Computed values

Task: estimate the r²SCAN result for the point defect V<sub>Y</sub><sup>0</sup> (next to 8 Co, 4 P and 4 Si) in Co<sub>4</sub>Y<sub>2</sub>Si<sub>3</sub>P (P4mm, No. 99) (40-atom supercell).
Answer: N(E) within ~0.4 eV of E<sub>F</sub> 0.539 states/eV per atom

Q: What does GGA-PBEsol give for the point defect V<sub>Mg</sub><sup>0</sup> (next to 5 Au and 8 Mg) in Mg-Zr-Au compound Mg<sub>3</sub>ZrAu<sub>2</sub> (Pmc2<sub>1</sub>, No. 26) (24-atom supercell)?
A: The N(E) within ~0.4 eV of E<sub>F</sub> is 0.527 states/eV per atom.

Q: What does LDA+U give for the point defect Bi<sub>Ti</sub> in Ti<sub>6</sub>N<sub>2</sub>O (P-31m, No. 162) (doped with 16.7% bismuth)?
A: The N(E) within ~0.4 eV of E<sub>F</sub> is 0.478 states/eV per atom.

Q: What does r²SCAN give for the point defect Au<sub>Pt</sub> (site 1 of 2) in D022 Pt<sub>3</sub>V (I4/mmm, No. 139) (1 in every 24 substituted)?
A: The N(E) within ~0.4 eV of E<sub>F</sub> is 0.808 states/eV per atom, the spin polarization ratio near the Fermi energy is 37.72 %, the M<sub>tot</sub> per cell is 8.691 μ_B and the highest spin moment of any atom is 1.429 μ_B.

Q: What does r²SCAN give for the molybdenum cobalt silicide MoCo<sub>3</sub>Si<sub>4</sub> (R3, No. 146)?
A: The N(E) within ~0.4 eV of E<sub>F</sub> is 0.685 states/eV per atom.

Q: What does r²SCAN give for TiNi5Si (P4/mmm)?
A: The N(E) within ~0.4 eV of E<sub>F</sub> is 0.346 states/eV per atom.

Q: What does GGA-PBEsol give for Zr substituting for Sc (5-fold site) in Sc5Te3 (P63/mcm) (1 in 20)?
A: The N(E) within ~0.4 eV of E<sub>F</sub> is 0.876 states/eV per atom.

Task: estimate the r2SCAN+SOC result for the point defect Cd<sub>Ti</sub> in B11 AgTi (P4/nmm, No. 129) (1 in every 16 substituted).
Answer: N(E) within ~0.4 eV of E<sub>F</sub> 0.551 states/eV per atom

Task: estimate the GGA-PBEsol result for the Pt-Ag compound Pt<sub>5</sub>Ag<sub>4</sub> (I4/mmm, No. 139).
Answer: N(E) within ~0.4 eV of E<sub>F</sub> 0.776 states/eV per atom

Q: What does GGA-PBEsol give for GaIn<sub>2</sub>Al<sub>3</sub>N<sub>2</sub>As<sub>4</sub> (Cm, No. 8)?
A: The N(E) within ~0.4 eV of E<sub>F</sub> is 0.198 states/eV per atom.

Q: What does r²SCAN give for the point defect V<sub>Ge</sub><sup>0</sup> (site 2 of 2) in GeSiC<sub>3</sub> (Cm, No. 8) (50-atom supercell)?
A: The N(E) within ~0.4 eV of E<sub>F</sub> is 0.117 states/eV per atom.

Task: estimate the rev-vdW-DF2 result for the Nb-Ru-Ni compound NbRu<sub>2</sub>Ni (P4/mmm, No. 123).
Answer: N(E) within ~0.4 eV of E<sub>F</sub> 0.840 states/eV per atom